Computed values

According to DFT (r2SCAN), Sc2LiNaTe4 [P4/mmm, No. 123] has a volume of 26.5 Å3/atom.

According to DFT (PBEsol), RuHfSr2O6 [C2/m, No. 12] has an electronic density of states near the Fermi level (within about 0.2 eV) of 0.275 states/eV per atom, a spin polarization P close to the Fermi level of -96.75 % and a largest single-site spin moment (m_max) of 1.059 μ_B.

At the DFT (PBEsol) level, fluorite-type Ga2Pt [Fm-3m, No. 225] shows an elastic stiffness c44 of 29.11 GPa.

According to DFT (PBEsol), Sn8AuNi [C222, No. 21] (-2.25% uniaxial strain along [010], other dimensions held) has a mean nearest-neighbour distance of 2.700 Å, a minimum distance from Ni to its nearest neighbors of 2.681 Å and a longest Ni–neighbour distance in the first coordination sphere of 2.691 Å.

According to CHGNet 0.3.0 (machine-learned potential), TiSiC2 [P63mc, No. 186] (at 12 GPa) has a wavenumber of the lowest-lying optical phonon at the Brillouin zone centre (negative if imaginary) of 35.00 cm⁻¹.

According to DFT (PBEsol), GaAl3Sb2As2 [Fmm2, No. 42] (remark: doubtful) has an electron effective mass of 0.14 m_0.

At the DFT (PBEsol) level, NbRh [Pmma] (+1.5% shear strain between [010] and [100]) shows an electronic density of states near the Fermi level (within about 0.2 eV) of 1.022 states/eV per atom, a Fermi velocity averaged over the Fermi surface of 4.011 10⁵ m/s, a total energy per atom referenced to zero strain of 0.689 meV/atom and a τ of 1.003 GPa.

According to SevenNet-l3i5 (machine-learned potential), GaIn3P2As2 [R3m, No. 160] has a volume of 26.6 Å3/atom.

At the PBE+U level, MnCoLi2F7 [C2/m, No. 12] shows a volume of 12.2 Å3/atom.

According to PBE+U, MnNiSnO4 [Imma] has a unit cell dimension a of 6.266 Å, a unit cell dimension b of 12.53 Å and a unit cell dimension c of 8.808 Å.

At the MACE-MPA-0+D3(BJ) (machine-learned potential) level, In4Te2SeS [Pm] shows a wavenumber of the lowest-lying optical phonon at the Brillouin zone centre (negative if imaginary) of 37.10 cm⁻¹.

At the PBE+D3(BJ) level, P-gold monobromide (-2% uniaxial strain along [100]) shows a total energy per atom referenced to zero strain of 0.494 meV/atom and a longitudinal stress in uniaxial tension (+) or compression (−) of -0.279 GPa.

At the revTPSS level, a 2D slab of Hf2Se3S (+0.8% uniaxial strain along a shortest lattice vector) shows a conduction band minimum below the vacuum level of 5.07 eV.

At the PET-OMat-S (machine-learned potential) level, Pd6AlBBi [P-6] (-3.6% uniaxial strain along [0001], other dimensions held) shows a total energy per atom referenced to zero strain of 11.96 meV/atom and a longitudinal stress in uniaxial tension (+) or compression (−) of -7.298 GPa.

At the PET-OMAD-S (machine-learned potential) level, Ge3Si3N8 [Cc, No. 9] (+2.4% biaxial strain in the (001) plane) shows a volume of 11.8 Å3/atom.

According to DFT (PBEsol), lithium indium telluride [R3m, No. 160] (-1% biaxial strain in the (0001) plane) (remark: doubtful: the gap is so narrow that the bands may be crossed or inverted) has a theoretical band gap of 0.05 eV. When unstrained LiInTe2 (tetragonal, I-42d) is measured, the band gap is 1.5 eV (direct).